DFT results

crystal, symmetry, system, functional, γ_surf [J/m^2]
IrPtAu₂, "P6̄m2, no. 187", "(112̄0)-oriented surface, 5.5 Å thick film", r²SCAN, 1.5
VCoSi, "F4̄3m, no. 216", "(110)-oriented surface, 3.8 Å thick film", MACE-MPA-0 (machine-learned potential), 2.0